{"formula": "corundum (aluminium oxide)", "case": "C_O-Y_Al, charge +1, spin 1/2, about C1 symmetry, nucleus: Y with 6 O at 2.06 to 3.06 Å and 1 C at 2.49 Å, part of the defect, 2.49 Å from the atom with the most spin", "xc": "DD-PBE0 on HSE06 geometries", "remark": "a lower, rearranged state exists", "net spin on the atom (in its Voronoi cell) [electrons]": 0.042}
{"formula": "Ni3Si", "sg": "Pm-3m", "case": "Cu on Ni's site", "xc": "optB86b-vdW on r2SCAN geometries", "remark": "not checked against measurements", "solution energy (against bulk Cu and bulk Ni) [eV]": 0.43}